Simulation summary

compound, symmetry, case, method, result
Ni3Ta5Ba, "P4/nmm, #129", -, r2SCAN meta-GGA, magnetization M 0.00 μB/atom
K2Zn2O3, P42/mbc, no spin, r2SCAN meta-GGA, heat of formation -1.34 eV atom⁻¹
Rb3AsTeS3, "Pnma, #62", (001) slab, r2SCAN meta-GGA, surface energy per unit area 0.19 J/m^2
PbTi2, "P6_3/mmc, #194", (0001) slab, r2SCAN meta-GGA, vacuum work function 3.60 eV